DFT results

[r²SCAN+U] Ti3O5 in P2/c: C44 = 85.0 GPa, C55 = 62.9 GPa, C66 = 73.5 GPa, C15 = -5.0 GPa, C25 = 2.8 GPa, C35 = -10.0 GPa
[r²SCAN] HgCu2SiSeS3 in Cm: C46 = -0.5 GPa
[r²SCAN] GaMn4Ta3 in P4/mmm: C11 = 325 GPa, C12 = 123 GPa, C13 = 120 GPa, C33 = 229 GPa, C44 = 103 GPa, C66 = 96.4 GPa
[r²SCAN+rVV10] C18H14N4O2 in P-1: C24 = -0.8 GPa, C25 = -0.3 GPa, C26 = 3.5 GPa, C34 = 4.7 GPa, C35 = -4.4 GPa, C36 = -3.5 GPa
[r²SCAN] Re2P in Pnma: C44 = 222 GPa, C55 = 197 GPa, C66 = 189 GPa
[r²SCAN] PtY4PSe2 in P2/m: C46 = 16.8 GPa
[r²SCAN] Bi2MoTi5 in I4/mmm: C11 = 211 GPa, C12 = 80.5 GPa, C13 = 77.1 GPa, C33 = 236 GPa, C44 = 58.8 GPa, C66 = 49.2 GPa
[r²SCAN+rVV10] C6H12F6O8S4Sr in C2/c: C44 = 9.6 GPa, C55 = 9.3 GPa, C66 = 6.1 GPa, C15 = -0.1 GPa, C25 = -1.1 GPa, C35 = -2.4 GPa
[r²SCAN] Mg4Sb2O in I4/mmm: C11 = 122 GPa, C12 = 27.3 GPa, C13 = 50.7 GPa, C33 = 119 GPa, C44 = 33.4 GPa, C66 = 47.5 GPa
[r²SCAN+U] RhFeCa2O6 in P-1: C44 = 66.2 GPa, C55 = 76.5 GPa, C66 = 73.6 GPa, C14 = 2.0 GPa, C15 = 13.2 GPa, C16 = -14.5 GPa
[r²SCAN+rVV10] C10H14Cl2CoN2O2 in P-1: C24 = 0.7 GPa, C25 = -2.1 GPa, C26 = -3.8 GPa, C34 = 0.4 GPa, C35 = -1.3 GPa, C36 = 0.2 GPa
[r²SCAN+rVV10] La4Y3S8 in C2/m: C46 = 0.7 GPa
[r²SCAN] B2 CdEr: C11 = 87.4 GPa, C12 = 54.7 GPa, C44 = 49.9 GPa
[r²SCAN] Ca2WO5 in P21/c: C44 = 47.6 GPa, C55 = 41.2 GPa, C66 = 63.2 GPa, C15 = -4.9 GPa, C25 = -10.4 GPa, C35 = -8.4 GPa
[r²SCAN] Mg14YCa in P-6m2: C11 = 47.5 GPa, C12 = 44.3 GPa, C13 = 17.1 GPa, C33 = 80.1 GPa, C44 = 19.9 GPa
[r²SCAN] ZnGeAsP in I2_12_12_1: C11 = 121 GPa, C12 = 53.4 GPa, C13 = 54.6 GPa, C22 = 123 GPa, C23 = 54.6 GPa, C33 = 122 GPa
[r²SCAN] Ni4Mg3P4 in Immm: C44 = 76.0 GPa, C55 = 47.8 GPa, C66 = 52.6 GPa
[r²SCAN] H-type La2Si2O7 in P-1: C11 = 199 GPa, C12 = 43.3 GPa, C13 = 56.3 GPa, C22 = 177 GPa, C23 = 53.7 GPa, C33 = 196 GPa
[r²SCAN+rVV10] Pd2Ba3As2 in Immm: C11 = 89.1 GPa, C12 = 24.0 GPa, C13 = 29.8 GPa, C22 = 82.2 GPa, C23 = 31.3 GPa, C33 = 76.7 GPa
[r²SCAN] Pt2RuSc4 in R-3m: C11 = 193 GPa, C12 = 85.8 GPa, C13 = 93.6 GPa, C33 = 170 GPa, C44 = 62.9 GPa, C14 = 17.3 GPa
[r²SCAN+rVV10] InBiS2 in P2_1/m: C44 = 3.9 GPa, C55 = 6.9 GPa, C66 = 27.7 GPa, C15 = -4.2 GPa, C25 = -0.5 GPa, C35 = -14.8 GPa
[r²SCAN] Ga2Ni4Y2Ba in C2/m: C46 = 9.6 GPa
[r²SCAN] GaRh2 in Pnma: C11 = 349 GPa, C12 = 167 GPa, C13 = 145 GPa, C22 = 336 GPa, C23 = 185 GPa, C33 = 354 GPa
[r²SCAN] Na2Y2B2TeO10 in P21/c: C11 = 164 GPa, C12 = 83.6 GPa, C13 = 64.1 GPa, C22 = 191 GPa, C23 = 66.2 GPa, C33 = 198 GPa
[r²SCAN] Al2IrCo2FeMn2 in P-4m2: C11 = 334 GPa, C12 = 26.4 GPa, C13 = 123 GPa, C33 = 243 GPa, C44 = 145 GPa, C66 = 63.5 GPa
[r²SCAN+rVV10] CdMgTe2 in Pmc2_1: C11 = 58.7 GPa, C12 = 33.7 GPa, C13 = 28.1 GPa, C22 = 57.5 GPa, C23 = 27.6 GPa, C33 = 67.6 GPa
[r²SCAN] Ni5ZrSb in P4/mmm: C11 = 191 GPa, C12 = 140 GPa, C13 = 132 GPa, C33 = 217 GPa, C44 = 48.3 GPa, C66 = 79.4 GPa
[r²SCAN+U] V9Sc7O24 in P1: C44 = 86.5 GPa, C55 = 73.0 GPa, C66 = 88.8 GPa, C14 = -0.2 GPa, C15 = -5.6 GPa, C16 = -1.3 GPa
[r²SCAN] GaCaBaGeN in P2_1/m: C11 = 73.6 GPa, C12 = 25.7 GPa, C13 = 26.4 GPa, C22 = 129 GPa, C23 = 17.2 GPa, C33 = 81.5 GPa
[r²SCAN] Sc3Al3C2O5 in P63/mmc: C11 = 359 GPa, C12 = 104 GPa, C13 = 124 GPa, C33 = 329 GPa, C44 = 131 GPa
[r²SCAN+rVV10] Ga2Mg2Te5 in P-3m1: C11 = 72.5 GPa, C12 = 28.5 GPa, C13 = 13.2 GPa, C33 = 48.2 GPa, C44 = 13.4 GPa, C14 = 1.3 GPa
[r²SCAN+U] manganese selenite in Pnma: C44 = 63.4 GPa, C55 = 42.5 GPa, C66 = 37.3 GPa